{"compound": "CaV2O6", "space_group": "C2/c", "system": "(010) surface, 9.8 Å film", "method": "HSE06 hybrid DFT", "calculated lowest direct bandgap [eV]": 4.837}
{"compound": "monoclinic K₅H₃F₂(010) surface", "space_group": "C2/m, No. 12", "system": "d_slab = 7.7 Å", "method": "HSE06 hybrid DFT", "calculated lowest direct bandgap [eV]": 3.404}
{"compound": "monoclinic In₃AsS₃(010) surface", "space_group": "Cm, No. 8", "system": "d_slab = 4.0 Å", "method": "HSE06 hybrid DFT", "calculated lowest direct bandgap [eV]": 2.340}
{"compound": "monoclinic MgGe₂I₆", "space_group": "C2/m, No. 12", "system": "two-dimensional (2D) nanosheet, 2 layers thick", "method": "HSE06 hybrid DFT", "calculated lowest direct bandgap [eV]": 3.048}
{"compound": "monoclinic Zr₂Hf₃SSe₉", "space_group": "Cm, No. 8", "system": "two-dimensional (2D) nanosheet, layer number N = 1", "method": "HSE06+D3", "calculated lowest direct bandgap [eV]": 1.319}
{"compound": "monoclinic In₃BiSb₂Te₉", "space_group": "Cm, No. 8", "method": "r2SCAN+rVV10+SOC", "remark": "doubtful: the gap is so narrow that the bands may be crossed or inverted", "calculated lowest direct bandgap [eV]": 0.350}
{"compound": "rhombohedral Ga₂In₃PSb₄(11-20) surface", "space_group": "R3m, No. 160", "system": "d_slab = 4.4 Å", "method": "HSEsol", "calculated lowest direct bandgap [eV]": 1.939}
{"compound": "orthorhombic PtNa₂S₂(010) surface", "space_group": "Immm, No. 71", "system": "d_slab = 16.5 Å", "method": "r2SCAN meta-GGA", "calculated lowest direct bandgap [eV]": 0.800}
{"compound": "orthorhombic Ga₃NP₂(010) surface", "space_group": "Imm2, No. 44", "system": "d_slab = 21.9 Å", "method": "HSEsol", "calculated lowest direct bandgap [eV]": 1.070}
{"compound": "monoclinic GaIn₄PAs₄(010) surface", "space_group": "Cm, No. 8", "system": "d_slab = 6.3 Å", "method": "r2SCAN+rVV10", "calculated lowest direct bandgap [eV]": 1.019}
{"compound": "tetragonal BiAlPt₂Zr₂", "space_group": "I-42d, No. 122", "method": "vdW-DF3-opt2", "calculated lowest direct bandgap [eV]": 0.931}
{"compound": "Y2HfO5", "space_group": "Cmcm", "method": "DFT-LDA", "calculated lowest direct bandgap [eV]": 4.224}
{"compound": "SrTiF6", "space_group": "R-3m", "method": "HSE06 hybrid DFT", "calculated lowest direct bandgap [eV]": 6.825}
{"compound": "CaZnP", "space_group": "C2/m", "system": "(110) surface, 7.4 Å film", "method": "HSEsol", "calculated lowest direct bandgap [eV]": 0.308}
{"compound": "InAl2P3", "space_group": "Cc", "method": "DFT (PBEsol)", "calculated lowest direct bandgap [eV]": 1.714}
{"compound": "tetragonal magnesium dicarbide", "space_group": "P4₂/mnm, No. 136", "method": "GW (G₀W₀@r2SCAN)", "calculated lowest direct bandgap [eV]": 4.921}